Calculations on HgNiO₂ (No. 166) with r2SCAN+U yield an in-plane (ab) hole effective mass of 3.7 m0 and a c-axis hole effective mass of 1.6 m0. With r2SCAN+rVV10, we obtain for C₁₄H₁₄ClN (No. 2) a m_h at 22° to the (100) plane normal of 2.7 m0, a m*_h (9° off [1−1−1]) of 6.3 m0 and a m*_h (13° off [01−1]) of 35 m0. With r2SCAN+rVV10, we obtain for Ba₂YAlS₅ (No. 36) a hole effective mass along the b axis of 0.95 m0, a hole effective mass along the a axis of 2.4 m0 and a c-axis hole effective mass of 2.8 m0. Calculations on SrBiS₂F (No. 129) with r2SCAN+rVV10 yield an in-plane (ab) hole effective mass of 0.17 m0 and a c-axis hole effective mass of 16 m0. Calculations on copper(II) nitrate (No. 31) with r²SCAN yield a hole effective mass along the b axis of 2.2 m0, a c-axis hole effective mass of 3.9 m0 and a hole effective mass along the a axis of 5.7 m0. With r²SCAN, we obtain for Na3TmSi2O7 (P63) an in-plane (ab) hole effective mass of 35 m0 and a c-axis hole effective mass of 11 m0. Calculations on Sr₃Sc₂(SeO₃)₆ (No. 167) with r²SCAN yield an in-plane (ab) hole effective mass of 23 m0 and a c-axis hole effective mass of 27 m0. With r2SCAN+U+rVV10, we obtain for KTlFe2Br8 (P-1) a m*_h (16° off [10−1]) of 2.7 m0, a m_h* (18° from b*) of 4.6 m0 and a m*_h (17° off [111]) of 12 m0. Calculations on Ba₃SrCl₄F₄ (No. 99) with r²SCAN yield an in-plane (ab) hole effective mass of 5.0 m0 and a c-axis hole effective mass of 26 m0. Calculations on Ba₃Sr₉Al₄O₁₆F₄ (No. 89) with r²SCAN yield an in-plane (ab) hole effective mass of 2.8 m0 and a c-axis hole effective mass of 1.6 m0. With r2SCAN+rVV10, we obtain for RbAgRuCl6 (C2) a c-axis hole effective mass of 2.5 m0, a hole effective mass along the b axis of 2.6 m0 and a hole effective mass perpendicular to the bc plane of 7.2 m0. With r2SCAN+U, we obtain for NiFe3V2(PO4)6 (P1) a m*_h (20° off [10−1]) of 10 m0, a m*_h (12° off [1−11]) of 21 m0 and a hole effective mass at 19° from the b axis of 46 m0.